Task: estimate the LDA result for the LaSeO3F (010) surface (space group P-1, no. 2) (d_slab = 13.4 Å).
Answer: theoretical E_gap 4.0 eV

Task: estimate the PBEsol result for the SnGe3 (100) surface (space group C2, no. 5) (film thickness: 4.2 Å, termination: H).
Answer: theoretical E_gap 1.6 eV

Task: estimate the revTPSS result for NbMoSiGe3 (space group Amm2, no. 38).
Answer: theoretical E_gap 0.0 eV

Task: estimate the HSE12 result for a (100)-oriented film of Zr2PtSi2Ge (~8 Å thick, indexed on the ordered crystal's axes, outermost Ge replaced by Ti).
Answer: theoretical E_gap 0.0 eV

Measurements on Cd0.75Hg0.25Te (alloy, F-43m) find an optical gap of 1.15 eV (film, electrodeposited as x = 0.72, annealed at 300 C with Hg loss, optical absorption).
Task: estimate the r2SCAN result for the (11-20) surface of Cd3HgTe4 (space group P3m1) (6.9 Å film).
Answer: theoretical E_gap 1.9 eV

Task: estimate the HSEsol result for the Mg4Sn3 (100) surface (space group Immm, no. 71) (d_slab = 8.1 Å).
Answer: theoretical E_gap 0.0 eV

Q: What does HSE06 give for the Ag3Te2 (001) surface (space group P-421m, no. 113) (d_slab = 20.5 Å)?
A: The theoretical E_gap is 0.0 eV.

Q: What does LDA give for a (10-11)-oriented film of iron monostannide (slab thickness of about 8 Å)?
A: The theoretical E_gap is 0.0 eV.

Q: What does r2SCAN give for CoPtAl2 (space group P4/mmm, no. 123)?
A: The theoretical E_gap is 0.0 eV.

In experiments on Al2Se3 (wurtzite, P63mc), the band gap is 3.1 eV (298 K).
Q: What does DSH give for aluminum selenide (space group I41md, no. 109)?
A: The theoretical E_gap is 4.2 eV.

Q: What does HSE06 give for CsLiCd3O4 (space group Cm, no. 8)?
A: The theoretical E_gap is 2.3 eV.

Task: estimate the r2SCAN result for the LiFeCl4 (100) surface (space group I-4, no. 82) (d_slab = 5.6 Å).
Answer: theoretical E_gap 2.3 eV

Experiment gives bulk YTaO4 (phase not stated) an optical gap of 5.2 eV (luminescence excitation spectrum).
Q: What does GW (G0W0@PBEsol) give for the yttrium tantalate (110) surface (space group I41md, no. 109) (d_slab = 12.2 Å)?
A: The theoretical E_gap is 5.7 eV.

Task: estimate the PBEsol result for the (010) surface of Ta2Pd (space group Fmmm) (12.8 Å film).
Answer: theoretical E_gap 0.0 eV

Q: What does PBEsol give for the (010) surface of GaAlAsSb (space group Pmc21) (7.2 Å film)?
A: The theoretical E_gap is 0.4 eV.

Q: What does HISS give for Sc2SbTe (space group R-3m, no. 166)?
A: The theoretical E_gap is 0.0 eV.